Q: What does r2SCAN+rVV10 give for a sheet of NiV2F12 in P-1 (2 layers) (remark: doubtful)?
A: The hole mass (harmonic mean over directions) is 8.246 m_e.

Task: estimate the HSE06 result for Ni2Cu3Al5 in Cm.
Answer: calculated band gap 0.0 eV

Q: What does PBEsol give for W3Mo2Ni(010) surface in Amm2 (film thickness 6.4 Å)?
A: The density of states within about 0.2 eV of the Fermi level is 0.848 states/eV per atom.

Q: What does N12 give for the (100) surface of Mg2Zn2Al in P4/mbm (6.6 Å film)?
A: The surface energy is 1.2 J/m2.

Task: estimate the PET-MAD-S 1.6+D3(BJ) (machine-learned potential) result for ZrSeHI in R3m (remark: without LO-TO splitting).
Answer: highest zone-center phonon 995 cm-1

Q: What does PBEsol give for Sc3Co2Ga in P4/mmm?
A: The lattice constant a is 3.134 Å and the lattice constant c is 9.647 Å.

Task: estimate the r²SCAN result for Ti3Cu2Pb3 in P-62m.
Answer: density of states within about 0.4 eV of the Fermi level 0.727 states/eV per atom

When undoped TeO2 (α, P41212) is measured, the optical gap is 3.75 eV.
Task: estimate the r²SCAN result for Mo_Te in paratellurite (tellurium dioxide) (doped with 25% molybdenum) (remark: doubtful).
Answer: calculated widest gap near the Fermi level 0.556 eV

Task: estimate the r²SCAN result for a sheet of WReSe3S (remark: doubtful: the cell and its end members may not have kept one structure).
Answer: energy of mixing from WReS4 and WReSe4 as such sheets 14.00 meV/atom

Q: What does r²SCAN give for Zn_Al in MgTi2Ir2Co2Al in P-4m2 (1 of 4 replaced)?
A: The substitution energy is 1.5 eV.

Task: estimate the WC result for Nb4Pt(100) surface in Fmmm (film thickness 3.4 Å) (remark: doubtful: it includes the strain energy of another functional's geometry).
Answer: surface energy 2.8 J/m2

Q: What does AM05 give for a neutral Ca vacancy in CaZn4Al2 in I4/mmm (28-atom cell, from the pure elements) (remark: doubtful: it includes the strain energy of another functional's geometry)?
A: The formation energy is 1.7 eV.